monoclinic ordered ZnSn₀.₅Ge₀.₅N₂ [Pc] / DFT (PBE) / directionally averaged hole effective mass (harmonic mean) 0.286 m_0
cubic NiO [Fm-3m], (0 0 1) face, 12.6 Å film / PET-OMat-S (machine-learned potential) (remark: not the ground state) / surface energy γ 0.92 J/m^2
rhombohedral Be₃CdS₃Se [R3m], (11-20) face, 3.6 Å film / r2SCAN meta-GGA / surface energy γ 0.20 J/m^2
orthorhombic MnFe₆Co [Amm2] / DFT (PBEsol) / lattice constant a 3.943 Å / length of lattice vector b 7.893 Å / c lattice constant 5.568 Å
YAl2N3 [Cmc21], (110) surface, 10.0 Å film / DFT-LDA (remark: doubtful: it includes the strain energy of another functional's geometry) / surface energy γ 1.93 J/m^2
hexagonal AuCu₃ [P-6m2], neutral gold-on-copper antisite defect (next to 12 Cu), 36-atom cell / DFT (PBE) / N(E) within ~0.4 eV of EF 0.301 states/eV per atom
orthorhombic MgZnHgTe₃ [Imm2] / DFT (PBEsol) / volume per atom 31.8 A^3/atom
tetragonal BaMn₂Sb₂ [I4/mmm], substitutional lanthanum impurity at the barium site, 1 in 5 / DFT (PBEsol) (remark: doubtful) / total spin magnetic moment of the cell 0.242 μB / maximum spin magnetic moment on a single atom 3.542 μB
zinc-blende CdTe [F-43m] / PW91 / maximum zone-centre vibrational frequency of the computational cell 136.4 cm-1
orthorhombic Ru₂NiAl₃ [Cmmm], substitutional iron impurity at the ruthenium site, 12.5% Fe / DFT (PBE) (remark: doubtful) / N(E) within ~0.4 eV of EF 0.357 states/eV per atom
PbSnSb2 [P-6m2] / DFT (PBE) / computed energy gap 0.00 eV
hcp Al [P63/mmc], (10-11) surface, 10.9 Å film / DFT (PBE) / N(E) within ~0.2 eV of EF 0.478 states/eV per atom
orthorhombic YSc₂N₃ [Immm] / SevenNet-0 (machine-learned potential) / E_form -1.85 eV per atom
monoclinic ordered Sn₀.₅Si₀.₅O₂ [Pc] / r2SCAN meta-GGA (remark: doubtful) / c lattice constant 4.908 Å
Al3As2Sb [P3m1], P substituting for As (site 1 of 2), 1 in 8 / DFT (PBE) / energy of substitution -0.13 eV
rhombohedral Mo₂N [R-3m], (11-20) face, 7.2 Å film / DFT (PBEsol) / N(E) within ~0.2 eV of EF 0.864 states/eV per atom
hexagonal ZrN [P6₃/mmc], (10-10) face, 8.3 Å film / DFT (PBEsol) (remark: doubtful: it includes the strain energy of another functional's geometry) / surface energy γ 1.75 J/m^2
orthorhombic WIrO₄ [Cmmm], (1 0 0) face, 13.1 Å film / DFT (PBEsol) / average nearest-neighbor distance 1.944 Å / geometric slab thickness excluding atomic radii 12.75 Å / minimum interatomic distance 1.827 Å
hexagonal KCaCO₃F [P-6m2], neutral calcium vacancy, 28-atom cell / r2SCAN meta-GGA / maximum displacement of a host atom from its unrelaxed position 0.294 Å
rhombohedral PtAg₃Cu₄ [R3m], (11-20) face, 6.8 Å film / DFT-LDA / N(E) within ~0.2 eV of EF 0.316 states/eV per atom
MnP-type WP [Pnma], (100) surface, 11.4 Å film / vdW-DF-C09 / WF 4.96 eV
rhombohedral Sb₂S₃ [R-3m], under -0.5% of biaxial strain in the (0001) plane / PBE+D3(BJ) / lattice constant a 3.859 Å / c lattice constant 27.34 Å
hexagonal BiTeCl [P6₃mc], neutral bismuth-on-tellurium antisite defect, under -1% of biaxial strain in the (0001) plane (on the ordered crystal's own axes), 24-atom cell, from the pure elements / PBEsol+D3 (remark: doubtful: it includes the strain energy of another functional's geometry) / formation enthalpy 1.35 eV
orthorhombic ordered Ga₀.₈Al₀.₂P [Imm2], (1 0 0) face, 5.8 Å film / DFT (PBE) / computed lowest direct bandgap 0.796 eV
orthorhombic ordered Ba₀.₅Sr₀.₅HfO₃ [Imm2] / PW91 (remark: doubtful: it includes the strain energy of another functional's geometry) / E_form -3.49 eV per atom
monoclinic InAlS₃ [Cc] / PBE+D3(BJ) / computed energy gap 1.73 eV
monoclinic Ba₃HfZr₂O₉ [P2/m] / LAK / computed width of the largest electronic gap close to EF 3.995 eV / computed energy of the lowest unoccupied state relative to the highest occupied state 3.995 eV
CuGaGe2O6 [R3], In substituting for Ge (site 1 of 2), 1 in 8 / DFT-LDA / N(E) within ~0.4 eV of EF 0.182 states/eV per atom
tetrataenite (NiFe), (1 0 1) face, 12.3 Å film / r2SCAN meta-GGA / WF 4.92 eV
δ-WN, neutral tungsten vacancy, 36-atom cell, N-rich / DFT (PBEsol) / formation enthalpy -3.25 eV
NbO, (110) film, about 8 Å thick, with W for the outermost Nb / DFT (PBEsol) / average nearest-neighbor distance 2.070 Å / geometric thickness (center to center of the outermost atoms) 5.959 Å
AgAl [R-3m], Cu substituting for Ag, 1 in 16 / DFT (PBEsol) / N(E) within ~0.4 eV of EF 0.334 states/eV per atom